At the DFT (r2SCAN) level, an O atom (bonded to 3 In and 1 Ga; 3.57 Å from the defect) at an O vacancy holding one H (charge +1; as H on metal; the missing O was bonded to 1 In, 1 Ga and 1 Zn; nearest metals Ga at 2.0 Å, In at 2.3 Å, Zn at 2.5 Å, Ga at 2.8 Å and Ga at 3.2 Å) in InGaZnO₄ with an amorphous structure (remark: not checked against measurements; a learned potential made the glass; without the cell's charged background, about 0.2 eV higher per unit of positive charge; with the core hole its sign may differ) shows an initial-state O 1s core-level binding energy shift relative to the O average in the defect-free film of 0.38 eV and an initial-state O 1s core-level shift (CLS) from the same atom's binding energy in the pristine structure of 0.13 eV.